Simulation summary

| Formula | Case | Theory | Remark | Result |
|---|---|---|---|---|
| gas-phase reaction Ni(CO)3(SMe2) → Ni(CO)3 + Me2S | - | a collision-limit estimate on r²SCAN-D4//PBE0-D3(BJ) | not checked against measurements | log10(k∞,max/s⁻¹) at 200 °C 7.1; log10(k∞,max/s⁻¹) at 300 °C 9.0; log10(k∞,max/s⁻¹) at 400 °C 10.4 |
| reaction Mo(N(CH3)2)4(g) + 8/3 SiH4(g) → Mo(s) + 8/3 SiH3N(CH3)2(g) + 2/3 N2(g) + 8/3 CH4(g) | - | RPBE//rev-vdW-DF2 | this method missed its lab check, putting depositions too far uphill | ΔE_elec of reaction -4.18 eV; ΔrG at 200 °C, pi = 1 bar for every gas -5.85 eV; ΔrG at 300 °C, pi = 1 bar for every gas -6.22 eV; ΔrG at 400 °C, pi = 1 bar for every gas -6.57 eV |
| CH3OH* → CH2OH* + H* on the Ni/Si-terminated NiSi(010) surface (lattice parameters b < a < c) | - | harmonic transition-state theory on rev-vdW-DF2 | this method missed its lab check on barriers | log10 of the forward rate constant in s⁻¹ at 200 °C -0.6; log10 of the forward rate constant in s⁻¹ at 300 °C 1.6; log10 of the forward rate constant in s⁻¹ at 400 °C 3.2; 300 °C reverse rate constant per site at unit coverages, log10(k/s⁻¹) -1.6; log10 of the reactive sticking coefficient at 300 °C -7.4 |
| Ru(0001) (clean surface) | reaction MoO2Cl2 → MoO2Cl* + Cl* at a full inhibitor layer of ethanol (bound by EtOH → C2H5O* + ½ H2; 5.7 per nm²), lateral cell area 1.57 nm², under 10 Pa of gas | transition-state theory on optB88-vdW//r²SCAN+rVV10 | not checked against measurements; from a constrained structure, not a true saddle; the adsorbed precursor is ionized, so this holds only at about one per cell; the inhibitors move aside, over an unknown barrier; the top may be a constrained point on the way into the layer; with estimated vibrations | lg(k/s⁻¹) for the reaction starting from the adsorbed state, 400 °C 6.4 |